- monoclinic KCs<sub>2</sub>BP<sub>2</sub> (space group No. 12), T = 300 K: r2SCAN+rVV10 specific-heat-weighted anharmonic phonon linewidth in percent of frequency 4.9
- monoclinic La<sub>2</sub>O<sub>4</sub> (space group No. 12), T = 300 K: DFT-r2SCAN specific-heat-weighted anharmonic phonon linewidth in percent of frequency 2.3
- monoclinic Na<sub>3</sub>MgCO<sub>7</sub>P (space group No. 11), T = 300 K: DFT-r2SCAN specific-heat-weighted anharmonic phonon linewidth in percent of frequency 3.7
- hexagonal CaSO<sub>4</sub> (space group No. 181), T = 600 K: DFT-r2SCAN specific-heat-weighted anharmonic phonon linewidth in percent of frequency 5.4